DFT results

Task: estimate the DFT-PBE result for ScFe₅ (P6/mmm) (under 4 GPa pressure).
Answer: lattice parameter along the a axis 4.782 Å, lattice parameter c 3.920 Å, mass density 6.935 g/cc, mean distance to the closest neighbouring atom 2.455 Å, minimum first-shell distance around Fe 2.391 Å and maximum first-shell bond length around iron 2.397 Å

Task: estimate the DFT-PBE result for Ge₂HfTiO₆ (Pmm2).
Answer: mean atomic volume 13.5 Å3/atom